crystal & symmetry & system & theory & remark & result \\
\hline
Pt$_{4}$Zn & I4/m & - & r2SCAN+D3(BJ) & - & N(E) within ~0.2 eV of E$_{F}$ 0.960 states/eV per atom \\
ScGa2AlN4 & P-4m2 & - & PBEsol on HSE06 bands + spin-orbit coupling & - & μ$_{h}$ (⊥ c, 300 K) 82.86 cm² V⁻¹ s⁻¹; hole mobility along the c axis at 300 K 82.79 cm² V⁻¹ s⁻¹; average hole drift mobility in the plane of strain at 300 K 82.82 cm² V⁻¹ s⁻¹; p-type carrier mobility at 300 K, perpendicular to the plane of applied strain 82.86 cm² V⁻¹ s⁻¹ \\
K3Sc3Se2STe3 & Cm & - & PET-MAD-S 1.6 (machine-learned potential) & - & VRH shear modulus G 27.33 GPa; modulus of elasticity (Hill average) 66.25 GPa; Γ-point frequency of the computational cell's topmost phonon branch 286.2 cm⁻¹; excess enthalpy over a mechanical mixture of R3m KScSeTe and R3m KScSTe 0.333 meV atom⁻¹; ν (Hill average) 0.212; polycrystalline longitudinal sound velocity 4.325 km/s \\
Li$_{2}$HfWO$_{6}$ & R$\bar{3}$ & - & vdW-DF3-opt2 & - & average volume per atom 10.7 Å³/atom \\
FeC2N2S2 & P-1 & - & rVV10 & doubtful & lattice parameter b 6.792 angstrom; lattice parameter c 7.060 angstrom \\
Pt$_{6}$Cd$_{3}$Ag & Pm & - & GGA-PBEsol & - & N(E) within ~0.4 eV of E$_{F}$ 0.548 states/eV per atom; VRH shear modulus G 57.08 GPa; modulus of elasticity (Hill average) 156.2 GPa; Γ-point frequency of the computational cell's topmost phonon branch 210.3 cm⁻¹; excess enthalpy over a mechanical mixture of R$\bar{3}$m Pt$_{3}$Ag$_{2}$ and R$\bar{3}$m Pt$_{3}$Cd$_{2}$ -18.77 meV atom⁻¹; ν (Hill average) 0.368 \\
SrCu$_{2}$Ag$_{3}$ & R3m & - & r2SCAN+SOC & - & heat of formation 0.04 eV/atom \\
PtMo$_{2}$S$_{3}$Se$_{3}$ & P3m1 & - & rVV10 & - & N(E) within ~0.2 eV of E$_{F}$ 0.309 states/eV per atom; VRH shear modulus G 27.78 GPa; modulus of elasticity (Hill average) 69.68 GPa; C$_{11}$ 134.1 GPa; C$_{12}$ 30.09 GPa; C$_{13}$ 26.31 GPa \\
CaAuGe & P-6m2 & on the lattice of BaAuGe & PBEsol+SOC & - & calculated bandgap energy 0.00 eV \\
AgAl$_{3}$Sb$_{2}$Te$_{2}$ & P$\bar{4}$m2 & - & GGA-PBEsol & without LO-TO splitting & highest-frequency Γ mode without LO–TO splitting 339 cm⁻¹ \\
LiAlTe$_{2}$ & I$\bar{4}$2d & - & r²SCAN & without LO-TO splitting & highest-frequency Γ mode without LO–TO splitting 338 cm⁻¹ \\
La$_{4}$NiAl$_{3}$ & Pmm2 & lattice parameters set to La$_{4}$NiGa$_{3}$ values & r²SCAN & - & lowest zone-center optical phonon frequency (negative if imaginary) -26.79 cm⁻¹ \\
KNaLiP & R3m & - & GGA-PBEsol & - & bulk elastic modulus 18 GPa \\
LiVOsSi & F$\bar{4}$3m & - & HSE06 & doubtful: it includes the strain energy of another functional's geometry & heat of formation -0.62 eV/atom \\
LaSO$_{3}$Cl & P2$_{1}$/m & - & r²SCAN & - & heat of formation -2.38 eV/atom \\
In2PSb & Cm & - & r²SCAN & - & calculated bandgap energy 0.18 eV \\
Sc2AlN3 & Immm & +3.6% uniaxial strain along [010] & DD-RSH-CAM & - & calculated bandgap energy 1.83 eV \\
full-Heusler Ba$_{2}$AuSb & - & (001) in-plane biaxial strain of +3% & PET-OMat-S+D3(BJ) (machine-learned potential) & - & average volume per atom 35.9 Å³/atom \\
GaB$_{3}$N$_{2}$P$_{2}$ & Imm2 & - & vdW-DF-cx & - & electron band mass 0.58 m_e \\
WPd$_{2}$In & P4/mmm & - & r²SCAN & - & average volume per atom 16.2 Å³/atom \\
RhZn$_{2}$Al & I$\bar{4}$m2 & - & r²SCAN & - & ρλ perpendicular to the c-axis 11.30 10⁻¹⁶ Ω m²; c-axis resistivity–mean free path product 17.98 10⁻¹⁶ Ω m² \\
B$_{2}$NP & I$\bar{4}$2d & - & GFN1-xTB (tight binding) & without LO-TO splitting & highest-frequency Γ mode without LO–TO splitting 897 cm⁻¹ \\
PbSi$_{3}$C$_{3}$Sn & Pm & biaxially strained by +2% in the (001) plane, cell otherwise fixed & GGA-PBEsol & - & calculated bandgap energy 0.00 eV \\
BaRu$_{2}$Sb$_{2}$ & I4/mmm & - & WC+SOC & - & N(E) within ~0.2 eV of E$_{F}$ 0.384 states/eV per atom \\